Calculated properties

Calculations on SnInTi6 [P-6m2] with GGA-PBEsol yield an a-axis lattice constant of 5.836 Å, a c-axis lattice parameter of 4.719 Å, a crystallographic density Dx of 6.212 g/cc, an average nearest-neighbor distance of 2.887 Å and an average nearest-neighbor distance around Sn (CN = 12) of 2.913 Å.
Calculations on the (111) surface of FeCo3 [Pm-3m] (6.0 Å film) with GGA-PBEsol yield a surface energy per unit area of 2.51 J/m².
Calculations on a 2D sheet of WSeTe [P6_3mc] (1L) with HSE (remark: doubtful) yield a valence band maximum below the vacuum level of 4.94 eV.
Calculations on the (11-20) facet of GeSi4C [P3m1] (5.5 Å thin film) with GGA-PBE yield a workfunction of 4.84 eV.
Calculations on the (110) facet of NbTe4 [P4/mcc] (9.2 Å thin film) with GGA-PBE (remark: doubtful: it includes the strain energy of another functional's geometry) yield a surface energy per unit area of 0.19 J/m².
With r²SCAN, we obtain for a neutral Zr vacancy in ZrNi5 [F-43m] (24-atom cell, Zr-rich) (remark: doubtful: it includes the strain energy of another functional's geometry) a ΔEf of 5.61 eV.
With GGA-PBE, we obtain for Cd substituting for Sb in a sheet of ScGe2SbSe5 (1 in 4) a computed widest gap in the density of states around EF of 0.877 eV and a computed HOMO-LUMO energy gap ΔEHL of 0.000 eV.
Calculations on a neutral Ni-on-In antisite defect in BiInNi3 [P-6m2] (30-atom supercell) with GGA-PBE yield a near-Fermi-level density of states (DOS, window half-width ≈ 0.4 eV) of 0.862 states/eV per atom, a spin polarisation of the electronic states near the Fermi level of -5.91 %, a net spin magnetic moment per cell of 0.666 μB and a maximum local spin moment of 0.367 μB.
Calculations on BiCdS2I [C2/m] with r²SCAN yield an electron effective mass of 0.34 m₀.
With r²SCAN, we obtain for Li incorporated on the Na sublattice (site 1 of 2) in Ag2Na3Cl5 [C2/m] (1 out of 9) (remark: doubtful: it includes the strain energy of another functional's geometry) a substitutional energy of 0.17 eV.
With HSE06@PBE, we obtain for GeSi2N4 [Pm] a computed widest gap in the density of states around EF of 5.215 eV and a computed HOMO-LUMO energy gap ΔEHL of 5.215 eV.
With GGA-PBEsol, we obtain for the neutral N vacancy (site 4 of 4) in ZnMgSi2N4 [P2_1] (32-atom host supercell, chemical potentials taken from the elemental phases) (remark: doubtful) a ΔEf of 5.48 eV.
With SCAN, we obtain for the neutral Hf vacancy (next to 4 S and 2 Se) in a sheet of HfSSe (36-atom host supercell, chemical potentials taken from the elemental phases) (remark: doubtful: it includes the strain energy of another functional's geometry) a ΔEf of 8.84 eV.
Calculations on ordered Cd0.25Zn0.75Te [Pm] with r²SCAN+D3(BJ) yield an average high-frequency dielectric constant of 7.588 and a mean long-wavelength refractive index of 2.755.
With GGA-PBEsol, we obtain for Sr incorporated on the Rb sublattice (site 1 of 2) in SnCaRb2Cl6 [R3] (1 out of 6) a net spin magnetic moment per cell of 1 μB and a maximum local spin moment of 0.258 μB.
With r²SCAN+rVV10, we obtain for AgCoSiGe [Pmc2_1] (remark: doubtful: it includes the strain energy of another functional's geometry) a CoAgSi2–CoAgGe2 mixing energy (Pmc21 endmembers as reference) of -6.314 meV/atom.
Calculations on ZrTi2CrN4 [P1] with GGA-PBE yield a near-Fermi-level density of states (DOS, window half-width ≈ 0.4 eV) of 0.318 states/eV per atom, a spin polarisation of the electronic states near the Fermi level of -26.92 % and a maximum local spin moment of 1.368 μB.
Calculations on the (001) facet of ordered Hf0.5Ti0.5O2 [P2_1] (5.0 Å thin film) with GGA-PBEsol yield a surface energy per unit area of 2.53 J/m².
Calculations on the (010) facet of Ge2BiSbTe5 [Cm] (6.1 Å thin film) with GGA-PBE yield an electron affinity (EA) of 3.80 eV.
Calculations on AlInO3 [Cm] with DFT-LDA (remark: doubtful) yield a direction-averaged hole mass mh (harmonic mean) of 2.899 m₀.
With HSE06@PBE, we obtain for the (11-20) facet of ordered ZnS0.5Se0.5 [R3m] (5.8 Å thin film) a valence band maximum below the vacuum level of 6.54 eV.
Calculations on the (110) facet of ordered Ta2Se0.5S0.5 [P4mm] (9.4 Å thin film) with revPBE yield a workfunction of 4.02 eV.
With SCAN, we obtain for a neutral He interstitial in Ge5C [P3m1] (24-atom cell) a near-Fermi-level density of states (DOS, window half-width ≈ 0.4 eV) of 0.093 states/eV per atom.
With r²SCAN+D4, we obtain for the (010) facet of AlIn2P2Sb [Imm2] (10.7 Å thin film) an electron affinity (EA) of 4.14 eV.
With rev-vdW-DF2, we obtain for a 2D sheet of GeSb2Se4 [R3m] (1L) (remark: doubtful) a valence band maximum below the vacuum level of 5.83 eV.
With GGA-PBEsol, we obtain for the (110) facet of Mo2WTa [Fm-3m] (6.7 Å thin film) a computed bandgap of 0.00 eV.
With r²SCAN, we obtain for C incorporated on the N sublattice (next to 3 Hf and 3 Zr) in Zr2Hf2N3 [R3m] ((0001) biaxial strain ε∥ = -0.8% (ordered-cell indexing), 1 of 12 sublattice sites) (remark: doubtful: the average over energy may be far from the value at the Fermi level itself, and can even change the other way) a near-Fermi-level density of states (DOS, window half-width ≈ 0.4 eV) of 0.440 states/eV per atom.
With r²SCAN, we obtain for As incorporated on the S sublattice (site 3 of 3) in ordered MgS0.375Se0.625 [R3m] (11.1% As-doped) a computed widest gap in the density of states around EF of 2.007 eV and a computed HOMO-LUMO energy gap ΔEHL of 0.869 eV.
With GGA-PBEsol, we obtain for Hf3C2N [Immm] a volume of 12.0 A^3/atom.
Calculations on Ga incorporated on the Al sublattice (next to 9 Al and 2 Ru) in Al12CuRu [Amm2] (1 out of 48) with r²SCAN+D3(BJ)-ATM (remark: doubtful: it includes the strain energy of another functional's geometry) yield a substitutional energy of 0.27 eV.
With SevenNet-0+D3(BJ) (machine-learned potential), we obtain for YCeNa2Se4 [C2/m] (remark: without LO-TO splitting) a highest optical phonon frequency at Γ of 184 1/cm.
With rigid-ion Morse (force field), we obtain for Zn5MgO6 [P31m] (remark: without LO-TO splitting) a highest optical phonon frequency at Γ of 653 1/cm.